Calculated properties

| Formula | Space group | System | Functional | Remark | Net spin on all the Al atoms [electrons] | Net spin on all the As atoms [electrons] | Net spin on all the O atoms [electrons] |
|---|---|---|---|---|---|---|---|
| alpha-alumina | No. 167 | As substituting for Al (As_Al), -3 charge state, S = 1/2, symmetry close to C1 | HSE06 | this charge is never the stable one | 0.08 | 0.53 | 0.39 |